DFT results

r2SCAN+rVV10 predicts that WCl5 adsorbed on AlN(0001), with NH2 on three in four of the top Al atoms and NH3 on the rest (coverage 1.00 per nm², intact) (remark: the slab has an unscreened polarization field; a bond of the surface opens) has a shortest adsorbate–surface W–N distance of 2.02 Å, a minimum H-bond length, surface N-H···Cl (H···acceptor distance) of 2.26 Å and a largest W-Cl bond length change, adsorbed minus free molecule of 0.177 Å.
r2SCAN+rVV10 gives W(NtBu)2(NMe2)2 adsorbed on bare TiN(100) (coverage 0.56 per nm², intact) a shortest adsorbate–surface W–N distance of 2.21 Å, a shortest adsorbate–surface N–Ti distance of 2.14 Å, a largest W-N bond length change, adsorbed minus free molecule of 0.215 Å, a largest C-N bond length change, adsorbed minus free molecule of 0.045 Å and a largest C-H bond length change, adsorbed minus free molecule of -0.011 Å.